DFT results

compound	case	method	remark	result
SiO2(101) (α-cristobalite, 4.9 single silanols/nm²)	band of the Si-O stretch of OH bonded to Hf and Si (one mode per cell) at the reacting site after the step O-HfCl3* + H2O2 → O-HfCl2(OOH)* + HCl (earlier: HfCl4 binds at O-H and loses Cl as HCl), 1.6 nm² cell	PBEsol	the product may have lower forms	bond length averaged over the stretching bonds 1.688 angstrom
amorphous InGaZnO4 surface with 6.9 OH groups per nm²	band of the O-H stretch of hydrogen-bonded OH bonded to Ga and In (one mode per cell) at the reacting site before the step O-H* + O-SiH2(NHtBu)* → (O)2SiH2* + tBuNH2 (earlier: SiH2(NHtBu)2 binds at O-H and loses NHtBu as tBuNH2), 1.2 nm² cell	PBEsol	one small patch, and a learned potential made the glass	bond length averaged over the stretching bonds 1.025 angstrom
Si(100)-(2×1) with coadsorbed OH and H (one pair per dimer, all OH along one edge of the dimer row)	band of the Si-O stretch of O bonded to Hf and Si (mixed with the antisymmetric Hf-O stretch of O bonded to Hf and Si; the lower in wavenumber of 2 such; one mode per cell) at the reacting site after the step O-H* + O-HfCl3* → (O)2HfCl2* + HCl (earlier: HfCl4 binds at O-H and loses Cl as HCl), 1.2 nm² cell	r2SCAN+rVV10	the product may have lower forms	bond length averaged over the stretching bonds 1.671 angstrom; Cartesian interatomic force constant along the bond 20.0 eV/Å²; relative contribution of the named vibration to the band 73 %